Simulation summary

lone NH3 molecule on a substrate-free, pristine SiO2 sheet with the hexagonal bilayer structure, permeation TS by r²SCAN+rVV10 -> perpendicular distance d of the centre of mass from the sheet's central plane 2.11 Å, angle between the line from the molecule's N to the mean of its H and the normal that points away from the sheet 60 degrees, sum of the net atomic Bader charges in the molecule 0.01 e, d_min(N_mol–Si_sheet) 2.88 Å, d_min(H_mol–Si_sheet) 2.53 Å, d_min(H_mol–O_sheet) 2.08 Å